Computed values

We ran r2SCAN+rVV10 on gadolinium-doped Hf0.5Zr0.5O2 in the polar Pca2_1 phase, Gd on 6.25% of cation sites with compensating V_O on 1.56% of O sites ((111) film at 0% biaxial strain, one quasi-random Hf15Zr15Gd2O63 cell, uniform polarization reversal with oxygen crossing the cation planes, through Pbcm) (remark: not checked against measurements) and found that its energy barrier to polarisation reversal, ΔEb is 144.0 meV per formula unit, its energy of the polarization-reversed state with respect to the starting state, for a fixed dopant arrangement is 4.0 meV per formula unit, its switched charge density along c divided by two (Ps) is 66.0 μC/cm² and its out-of-plane Ps is 38.4 μC/cm².